First-principles data

At the RPBE//rev-vdW-DF2 level, CH3CH2CHC(a) → CH3CHCHC(a) + H(a) on IrAl(110)-Al/Ir (remark: not checked against measurements) shows a reaction energy (each species adsorbed separately) of 0.43 eV.
According to r²SCAN, Co at the vanadium position in trigonal V2N (P-31m, trigonal) (remark: not checked against measurements) has a solution energy (against bulk Co and bulk V) of 2.12 eV.
According to r2SCAN+rVV10, GaN:Mg,Hf (4.17 and 4.17 cat%, respectively), layered hexagonal structure with the layers fixed flat (fully relaxed, single Ga44Mg2Hf2N48 SQS) has an effective coordination number of Ga of 3.6, a mean bond length of Ga of 1.946 Å, an effective coordination number of Mg of 4.2, a mean bond length of Mg of 2.079 Å, an effective coordination number of Hf of 4.5 and a mean bond length of Hf of 2.078 Å.
According to RPBE + Boltzmann transport, hexagonal close-packed Re (remark: the phonons aren't converged; the lattice has imaginary phonons at 295 K in one or more functionals) has a phonon-limited resistivity at 673 K (along a) of 40.4 μΩ cm, a phonon-limited resistivity at 673 K (along c) of 28.1 μΩ cm and a phonon-limited resistivity at 673 K (averaged over directions) of 35.3 μΩ cm.
At the HSE06 on r2SCAN+rVV10 geometries level, polar o-HfO2 co-doped on the cation sublattice with Lu (12.5%) and Nb (12.5%) (stress-free, one Hf24Lu4Nb4O64 SQS, homogeneous ferroelectric reversal, oxygen shifting across the cation planes via the Pbcm phase) shows a calculated band gap (at the transition state) of 4.53 eV.
At the transition-state theory on HSE06-D3(BJ)//r2SCAN+rVV10 level, the reaction [C5H9O2]* + MoCl5 → Cl* + [C5H9O2]MoCl4* at a full inhibitor layer of pivalic acid (bound by tBuCOOH + OH* → C5H9O2* + H2O; 3.6 per nm²) on amorphous Al2O3 surface with an OH density of 7.2 nm⁻² (at a gas pressure of 10 Pa, in a 1.11 nm² simulation cell) (remark: not checked against measurements; from a constrained structure, not a true saddle; its electronic state is in doubt; one patch of a glass that a learned potential made; the final products' energy is unknown; the slab has a lower form; with estimated vibrations) shows a log10 of the net rate per site in s⁻¹, ignoring competing reactions (250 °C) of -34.1, a log10 of the net rate per site in s⁻¹, ignoring competing reactions (400 °C) of -27.0 and a log10 of the net rate per site in s⁻¹, ignoring competing reactions (550 °C) of -22.5.
At the r2SCAN ΔSCF on r2SCAN+rVV10 geometries level, a surface O atom (bonded to H and 2 La, and to Hf of the adsorbate; level with the adsorbate-free surface's top heavy atom) beside the adsorbed product of the step O-H* + O-Hf(NEtMe)3* → (O)2Hf(NEtMe)2* + HNEtMe (earlier: Hf(NEtMe)4 binds at O-H and loses NEtMe as HNEtMe) on hydroxylated hexagonal La2O3(0001), with 10.0 OH per nm² (coverage 0.83 per nm²) (remark: its lab check passed, but had no case like this; one of several forms of this termination; the surface is metastable, as it has a lower form; the product may have lower forms; a little less sure, as it converged slowly) shows a core-level O 1s binding energy (from the vacuum level of the adsorbate-free surface, calibrated to one measured line) of 534.92 eV.
According to ωB97X-D3(BJ), the gas-phase oxidative-addition pathway from Pt(CH3)2 + SiH4 to PtH(SiH3)(CH3)2 (remark: a species has a lower, rearranged form; the bond is only partly broken in the product) has a Hirshfeld charge on the Pt in the product of 0.28 e.